Computed values

AM05 run on AlB2-type yttrium diboride, Pt substituting for Y, 1-in-18 replacement (remark: doubtful: it includes the strain energy of another functional's geometry) finished: substitution energy E_sub = 1.85 eV